First-principles data

PdSi [P213], (001) surface, 4.9 Å film by PBE => WF 4.65 eV
SnGeSiN4 [Pm, monoclinic], substitutional Al on the Si site (site 2 of 2), 1 out of 4 by PBE+D3(BJ) (remark: doubtful) => M_tot per cell 0.000 μB, max. atomic spin moment ms 0.000 μB
Cu3Au-type MnPt3 (111), 11.3 Å thick film by r2SCAN => WF 5.15 eV
NaYAgIn (110) [P4mm, tetragonal], 10.3 Å thick film by PET-OMat-S (machine-learned potential) => γ_surf 0.57 J m-2
TiReSi [P-62m] by r2SCAN (remark: doubtful: it includes the strain energy of another functional's geometry) => formation energy -0.79 eV atom⁻¹
YInN2 [P4/mmm, tetragonal], substitutional Zr on the In site, 1 out of 8 by LDA => mean density of states in a window of roughly ±0.4 eV centred on EF 0.077 states/eV per atom
M'-yttrium tantalate, neutral vacant Ta site, supercell of 24 atoms by PBE => avg. 1NN radial relaxation around the defect (+ outward, − inward) 0.191 Å, max. displacement of host atoms 0.330 Å
Ca2Mg4AsBi3 [P3m1, trigonal], neutral Mg antisite on the Ca site (6-fold site), 30-atom cell, chemical potentials of the pure elements by revTPSS (remark: doubtful: it includes the strain energy of another functional's geometry) => E_f 1.75 eV